orthorhombic Sc2NbRu3 [Cmmm, orthorhombic] by DFT-r2SCAN => wavelength of the reflectance dip 400 nm, reflectivity at the bottom of the spectral dip 52 %
orthorhombic Ta6Mo5Ga [Immm, orthorhombic] by DFT-r2SCAN => wavelength of the reflectance dip 410 nm, reflectivity at the bottom of the spectral dip 52 %
V3WRu2 [P4/mmm] by DFT-r2SCAN => wavelength of the reflectance dip 650 nm, reflectivity at the bottom of the spectral dip 59 %
rhombohedral CaPt2Zn [R-3m, rhombohedral] by DFT-r2SCAN => wavelength of the reflectance dip 610 nm, reflectivity at the bottom of the spectral dip 50 %
tetragonal PtCuAg [I4mm, tetragonal] by DFT-r2SCAN => wavelength of the reflectance dip 700 nm, reflectivity at the bottom of the spectral dip 59 %
tetragonal Os3AlSi2 [P4/mmm, tetragonal] by DFT-r2SCAN => wavelength of the reflectance dip 640 nm, reflectivity at the bottom of the spectral dip 15 %
monoclinic Ag5Br4Cl2 [C2/m, monoclinic] by r2SCAN+rVV10 => wavelength of the reflectance dip 710 nm, reflectivity at the bottom of the spectral dip 7 %
hexagonal LiPrSn [P63mc, hexagonal] by DFT-r2SCAN => wavelength of the reflectance dip 410 nm, reflectivity at the bottom of the spectral dip 36 %
tetragonal BaAg3Si [P4/nmm, tetragonal] by DFT-r2SCAN => wavelength of the reflectance dip 390 nm, reflectivity at the bottom of the spectral dip 42 %
rhombohedral Sr4Au2Zn [R-3m, rhombohedral] by DFT-r2SCAN => wavelength of the reflectance dip 510 nm, reflectivity at the bottom of the spectral dip 34 %
orthorhombic Mg3Ag2Ga2 [Immm, orthorhombic] by DFT-r2SCAN => wavelength of the reflectance dip 740 nm, reflectivity at the bottom of the spectral dip 71 %
cubic ScIrPdAl [F-43m, cubic] by DFT-r2SCAN => wavelength of the reflectance dip 460 nm, reflectivity at the bottom of the spectral dip 33 %